Computed values

Formula & Symmetry & System & Functional & Remark & Result \\
\hline
β-Ga2O3 & C2/m & Al migration by the vacancy mechanism, path: the lowest for long-range travel along one line, on Ga's site, paired with a vacancy of Ga, charge -3 & DFT (PBEsol) & depends on the cell's size; a rival form or path lies close; not checked against measurements & migration volume (positive if pressure raises the barrier) 5.1 Å3; ∂Em/∂ε_biax in the (001) plane, tensile strain positive -42 meV/%; strain coefficient of the migration energy under uniaxial tension along [100] 91 meV/% \\
isolated neutral Ne–Ba atom pair & - & lowest state found, head-on (180° c.m. scattering), c.m. energies & scalar-relativistic LDA & not checked against measurements & r_min at 1000 eV 0.508 Å \\
ZnS & #216 & antiphase boundary on (110), after shear displacement parallel to the boundary plane, starting from the ideal structure & r2SCAN meta-GGA & - & excess volume per unit fault area, ΔV/A 0.13 Å \\
amorphous In-Ga-Zn oxide (In:Ga:Zn = 1:3:2) & - & random O atom, defect-free & r²SCAN with a full core hole & such values missed their lab check; a learned potential made the glass & 32-site average of the O K-shell photoabsorption threshold Eth (0.25 Mb crossing, 1 eV smearing, calibrated to the experimental ZnO peak position) 532.35 eV; minimum O K-edge absorption onset over 32 sites (cross-section threshold 0.25 Mb, 1 eV broadening, calibrated to the measured ZnO peak) 531.23 eV; highest site-resolved O K-edge NEXAFS onset (32 sites, threshold of 0.25 Mb, spectra broadened by 1 eV and calibrated to the experimental peak of ZnO) 533.34 eV; 1σ scatter of the O K-edge XAS onset over 32 sites 0.53 eV; O K-edge XANES onset at 0.25 Mb (mean of the 8 sites with 2 Ga and 1 Zn nearest neighbours, broadened by 1 eV, energy scale aligned to the measured ZnO peak) 532.57 eV; mean O K-edge absorption onset over the 6 sites bonded to 3 Ga (cross-section threshold 0.25 Mb, 1 eV broadening, calibrated to the measured ZnO peak) 532.96 eV \\
adsorbed Al(C₂H₅)F₂ on Al/Co-terminated CoAl(110) & - & - & rev-vdW-DF2 & - & minimum adsorbate–surface Al–Co distance 2.38 Å; nearest-neighbor distance from adsorbate Al to surface Al 2.83 Å; minimum adsorbate–surface F–Al distance 1.92 Å; d(Al–C) in the adsorbate 1.96 Å; adsorbate C–C bond length 1.53 Å; longest Al-F bond length in the adsorbate 1.84 Å \\
gaseous BHMe⁻ & - & singlet, anion of: hydrido(methyl)boron & ωB97X-D3(BJ) & - & centre-to-ligand B–H distance 1.243 Å; distance between B and C 1.611 Å; angle between the B–C and B–H bonds 105 degrees \\
amorphous SiO2 of low density & - & one H2O molecule, at one cell's lowest site, centred 3.02 Å from the nearest atom of the undisturbed glass, closest contact H to O 2.21 Å & rev-vdW-DF2 on r²SCAN+rVV10 geometries & not checked against measurements; the glass is a bond-switching model & energy of solution from the gas phase (negative if energetically favourable) -0.46 eV \\
tetragonal (P42/nmc) ZrO2 with Lu on 12.5% of the cation sites and Nb on 12.5% of the cation sites & - & stress-free, one quasi-random Zr24Lu4Nb4O64 cell & DFT (PBEsol) & not checked against measurements & mean optical dielectric constant 5.58 \\
a-InGaZnO₄ (6.9 OH/nm²) & - & reaction [C4H9S]* + HfCl4 → Cl* + [C4H9S]HfCl3 at a full inhibitor layer of butanethiol (bound by BuSH + OH* → C4H9S* + H2O; 5.2 per nm²), less one molecule per cell,, simulation cell cross-section 1.16 nm² & optB88-vdW//r²SCAN+rVV10 & not checked against measurements; from a constrained structure, not a true saddle; one patch of a glass that a learned potential made; the products lie above the transition state; the slab has a lower form; the top may be a constrained point on the way into the layer & transition-state energy referenced to the reactants at infinite separation -0.38 eV \\
In-doped tetragonal (P42/nmc) ZrO₂ with In on 6.25% of cation sites and compensating vacancies on 1.56% of O sites & - & epitaxial constraint: polar phase (111), biaxial strain +2%, orientation of lowest energy for this phase, 1 SQS, Zr₃₀In₂O₆₃ & DFT (PBEsol) & the same calculation in r2SCAN+rVV10 missed its lab check; the tetragonal cell is distorted, and is tetragonal only on average & mean static relative permittivity at constant strain 36.6; static κ normal to the film at fixed strain, fourfold axis about 55° off the film normal 28.3; lowest eigenvalue of the clamped static dielectric tensor 20.8; intermediate principal low-frequency dielectric constant at constant strain, ionic plus electronic 33.9; highest principal static k value at fixed strain 55.0 \\
Mg,Nb-codoped polar orthorhombic ZrO₂ (Pca2₁) with 3.12% Mg and 6.25% Nb on the cation sites & - & at zero stress, single quasirandom Zr₂₉Nb₂MgO₆₄ supercell without domain walls, tensor axes: 1 long axis, 3 along P (P = 0 in fluorite) & DFT-LDA & not checked against measurements & e33 piezoelectric coefficient -1.80 C m⁻²; e31 piezoelectric coefficient -1.37 C m⁻²; e32 piezoelectric coefficient -1.76 C m⁻²; e15 piezoelectric coefficient -0.20 C m⁻²; e24 piezoelectric coefficient 0.79 C m⁻² \\
a-Al₂O₃ (7.2 OH/nm²) & - & reaction C2H2N3* + H* → triazole at a full inhibitor layer of 1,2,4-triazole (bound by triazole + OH* → C2H2N3* + H2O; 2.7 per nm²), simulation cell cross-section 1.11 nm² & transition-state theory on HSE06-D3(BJ)//r²SCAN+rVV10 & r2SCAN+rVV10 missed its lab check on layers' densities and losses; one patch of a glass that a learned potential made; the slab has a lower form; with estimated vibrations & lg(r_net / s⁻¹) per site, competing pathways excluded, T = 150 °C -17.1; lg(r_net / s⁻¹) per site, competing pathways excluded, T = 250 °C -10.9; lg(r_net / s⁻¹) per site, competing pathways excluded, T = 350 °C -6.9; lg(r_net / s⁻¹) per site, competing pathways excluded, T = 450 °C -4.0 \\
breaking of the germanium-germanium bond in GeH(GeH₃)₂-GeH₃ (a molecular model of germanium) by liquid water & - & model with 3 extra explicit waters, reacting directly in pure water without forming an adduct & ωB97M-V/SMD//B3LYP-D4 & this method missed its lab check; rough, as its top isn't a saddle; ωB97M-V's barriers for Ge and SiGe are far above those from measured etch rates & ΔG‡(25 °C, largest rise from reactants or any earlier minimum) 176.7 kJ/mol; log10 k (Eyring, per bond, k in s⁻¹, 25 °C, pure water) -18.2 \\
hydrolysis of the Si–O bond of Si(CH₃)(OH)₂-OSiH₃ (a low-k organosilicate cluster model) in aqueous solution & - & in neat water with 3 additional explicit waters, associative route & LC-ωPBE-D3(BJ)/SMD//B3LYP-D4 & this method missed its lab check & ΔG of the reactant complex vs. separated reactants (25 °C) 11.3 kJ/mol; free energy of the adduct intermediate relative to the isolated reactants at 25 °C 108.7 kJ/mol; G(product complex) − G(separated reactants) at 25 °C 26.5 kJ/mol \\
wurtzite Al₀.₇₅Sc₀.₂₅N containing 12.5 at.% indium relative to total cations & - & cell relaxed to zero stress, single Al₃₀Sc₁₂In₆N₄₈ SQS, all units switched together via the layered hexagonal phase & DFT-LDA & not checked against measurements & transition-state energy for polarization switching, relative to the initial polar state 120.9 meV per formula unit; energy of the switched state referenced to the as-built state, dopants staying on the same sites 6.6 meV per formula unit; ferroelectric polarization Ps along c, half of the total reversal 2P_s 117.3 μC/cm2 \\
AlNi & #221 & free-standing 3 nm thick (100) film, 21 atomic layers, symmetric Al termination & RPBE on rescaled r²SCAN geometries & - & electronic density of states at the Fermi energy, N(EF) 0.499 states/(eV atom) \\